Q: What does r2SCAN+rVV10 give for MeNH2 adsorbed on Si(111), with one H on each top Si atom (coverage 0.87 per nm², intact) (remark: not checked against measurements)?
A: The adsorption energy E$_{ads}$ (negative = exothermic) is -0.22 eV.